Simulation summary

r2SCAN+rVV10//rev-vdW-DF2 gives the reaction Ti(N(CH3)2)3Cp(g) + 3 Al(CH3)3(g) → Al3Ti(s) + 3 CH3NCH2(g) + 7 C2H4(g) + 7/2 H2(g) (remark: this method missed its lab check, putting depositions too far uphill) an electronic contribution to the reaction energy of 9.82 eV, a free energy of reaction, ΔGr, at 200 °C and a partial pressure of 1 bar for each gas of 3.28 eV, a free energy of reaction, ΔGr, at 300 °C and a partial pressure of 1 bar for each gas of 2.10 eV and a free energy of reaction, ΔGr, at 400 °C and a partial pressure of 1 bar for each gas of 0.94 eV. harmonic transition-state theory on optB88-vdW//rev-vdW-DF2 predicts that CH₂CCH₂* dissociation to CH₂CCH* + H* at the (111) surface of copper (remark: the same calculation in rev-vdW-DF2 missed its lab check on barriers) has a log10 k_fwd (s⁻¹) at 200 °C of 2.2, a log10 k_fwd (s⁻¹) at 300 °C of 4.2, a log10 k_fwd (s⁻¹) at 400 °C of 5.6, a 300 °C reverse rate constant per site at unit coverages, log10(k/s⁻¹) of 4.9 and a log10 of the reaction probability per gas-surface collision at 300 °C of -8.0. r2SCAN meta-GGA predicts that an In atom (neighbours O at 2.05, 2.11, 2.11, 2.19 and 2.55 Å; nearest metal Zn at 3.05 Å; 4.22 Å from the defect) at an O vacancy (charge +1; the missing O was bonded to 1 In, 1 Ga and 1 Zn; nearest metals Ga at 1.7 Å, Zn at 1.9 Å, In at 2.1 Å, In at 3.2 Å and Ga at 3.3 Å) in amorphous In-Ga-Zn oxide (In:Ga:Zn = 4:2:3) (remark: not checked against measurements; a learned potential made the glass; this method's Ga and In couplings were 30 to 70% too small in two measured radicals; the isotropic part lacks core polarization; this form is never the stable one in HSE06) has a Fermi contact term for ¹¹⁵In of 48.2 MHz, a weakest principal hyperfine coupling to the indium-115 nucleus of 46.7 MHz, a principal ¹¹⁵In hyperfine coupling constant of intermediate magnitude of 47.4 MHz and a principal hyperfine parameter Aii of ¹¹⁵In (largest in magnitude) of 50.6 MHz. G0W0@r2SCAN + r2SCAN relaxation energies gives a vanadium-for-gallium substitution in GaInZnO₄ [R3m, #160] (remark: less sure for a partly filled d or f shell; the host's gap may be too narrow; not converged with the cell's size; not checked against measurements) a double donor level (2+/+) above Ev of 1.82 eV. GGA-PBEsol gives the band of the antisymmetric N-C stretch of CH3 bonded to N (mixed with the skeletal bend at Al bonded to N and three O; one mode per cell) at the reacting site after the step SiMe3(NMe2) → SiMe3* + NMe2* on clean α-Al₂O₃(0001) surface (A_cell = 1.4 nm²) (remark: not checked against measurements; the product may have lower forms; rough, from few k-points) an IR band intensity per simulation cell (sum over both field directions parallel to the surface) of 16 km/mol. r2SCAN meta-GGA gives wurtzite-type AlN with yttrium substituted on 33.3% of the cation sites ((0001) film, -3% epitaxial strain, one Al₃₂Y₁₆N₄₈ SQS supercell, single-domain state) (remark: the same calculation in r2SCAN+rVV10 missed its lab check) a substrate-clamped piezoelectric constant d33,f in the out-of-plane direction of 4.59 pm/V. r2SCAN+rVV10 with HSE06 band edges predicts that a chlorine-for-nitrogen substitution (ClN) in h-BN (growth conditions chosen to minimise the dopant's formation energy, chemical potentials of -1.56 eV (Cl) and -2.81 eV (N) referenced to the elements) (remark: not converged with the cell's size; not checked against measurements) has a defect formation energy ΔHD,q (q = +1, EF = EV) of 3.78 eV, a defect formation energy ΔHD,q (q = 0, EF = EV) of 5.90 eV, a defect formation energy ΔHD,q (q = -1, EF = EV) of 10.91 eV, a defect formation energy ΔHD,q (q = -2, EF = EV) of 15.78 eV and a midgap formation energy of 5.90 eV. TASK gives interstitial H near the interface of Si3N4 on Si(001) (1.5 Å into the amorphous Si3N4 from interface 1, bonded to 1 N at charge +1, bonded to 1 Si at charge -1) (remark: one site in one model; the same calculation in HSE06 missed its lab check) an Et − Ev (+1/-1), Si of 0.66 eV. r2SCAN meta-GGA predicts that cleavage on the (11-20) plane of GeTe [R3m] (polar rhombohedral structure, cut between atomic planes 2.09 Å apart, with Ge and Te outermost on both sides) has a traction at a rigid opening displacement of 1.4 Å of 3.98 GPa, a traction at a rigid opening displacement of 1.9 Å of 2.15 GPa, a traction at a rigid opening displacement of 2.6 Å of 0.85 GPa and a traction at a rigid opening displacement of 3.6 Å of 0.27 GPa. r2SCAN+rVV10 predicts that polar orthorhombic ZrO₂ whose cation sites are 3.12% Al and 3.12% Gd, with 1.56% of the O sites vacant to compensate (zero external stress, random alloy modelled by one Zr₃₀AlGdO₆₃ SQS) has an average Born effective charge of Al of 3.12 e, an average Born effective charge of Zr of 5.34 e, an average Born effective charge of Gd of 4.05 e and an average Born effective charge of O of -2.66 e. transition-state theory on HSE06-D3(BJ)//r2SCAN+rVV10 predicts that the reaction O-[C3H9Si]* + Ru(EtCp)(NC4H4) → O-Ru(NC4H4)* + [C3H9Si]EtCp (Ru(EtCp)(NC4H4) = (ethylcyclopentadienyl)(pyrrolyl)ruthenium) at a full inhibitor layer of (dimethylamino)trimethylsilane (bound by SiMe3(NMe2) + H* → SiC3H9* + C2H7N; 0.7 per nm²) on SiOCH model surface of methylated a-SiO₂ (2.8 Si-CH₃/nm², 1.4 OH/nm²) (10 Pa gas pressure, 1.45 nm² cell) (remark: not checked against measurements; a higher saddle may lie on the way; from a constrained structure, not a true saddle; one patch of a glass that a learned potential made; the slab may have a lower form; with estimated vibrations) has a log10 of the first-order rate constant for reaction of the adsorbed species, in s⁻¹, at 250 °C of -34.4. rev-vdW-DF2 gives the bond-breaking step Si₂H₆* → SiH₃SiH₂* + H* on oxygen-precovered molybdenum (110), 8.0 O nm⁻² (lateral cell area: 1.12 nm²) (remark: not checked against measurements; the layer rearranges into a higher form than its reference, and a lower one may exist; an adsorbate has partly split; an adsorbed state may be short-lived; it may split as it lands) a reaction energy E_rxn, non-interacting separate adsorbates of -0.29 eV. r2SCAN+SOC gives Zr2Si [I4/mcm] (r2SCAN structure) a ballistic conductance per unit area across the (001) plane of 0.522 ×10¹⁵ S/m², a ballistic conductance per unit area across the (100) plane of 0.295 ×10¹⁵ S/m², a ballistic conductance per unit area across the (110) plane of 0.291 ×10¹⁵ S/m², a ballistic conductance per unit area across the (101) plane of 0.459 ×10¹⁵ S/m² and a ballistic conductance per unit area across the (111) plane of 0.421 ×10¹⁵ S/m². transition-state theory on r2SCAN+rVV10 gives the reaction [C6H6N]* + Ru(EtCp)2 → EtCp* + [C6H6N]Ru(EtCp)* (Ru(EtCp)2 = bis(ethylcyclopentadienyl)ruthenium) at a full inhibitor layer of aniline (bound by aniline + OH* → C6H6N* + H2O; 2.3 per nm²) on hydroxylated m-ZrO₂(-111) with 4.5 × 10¹⁴ bridging OH/cm² (10 Pa gas pressure, 1.33 nm² cell) (remark: not checked against measurements; from a constrained structure, not a true saddle; with estimated vibrations) a base-10 logarithm of the Arrhenius A factor for reaction from the adsorbed precursor state in s⁻¹ at 250 °C of 12.5 and a log10 of the first-order rate constant for reaction of the adsorbed species, in s⁻¹, at 250 °C of -6.9. r2SCAN+rVV10 gives a free-standing (0001) film of 4 cation layers cut from hexagonal (P-3m1) La2O3 (bare slab, Miller indices for a 3.9 × 3.9 × 6.1 Å cell) (remark: not checked against measurements) an average surface M–O_3c bond length of 2.35 angstrom and an average Bader charge on surface O atoms bonded to 3 cations of -1.37 e. dielectric-dependent range-separated hybrid r2SCAN gives a vacancy of O beside a vacancy of O in the same plane in free-standing monolayer SnO (remark: an unsure charge correction; such values missed their lab check) a double donor level (2+/+) above Ev of 2.00 eV, a double donor level (2+/+) below Ec of 3.62 eV and a vacuum-referenced (+2/+1) charge transition level of -5.05 eV.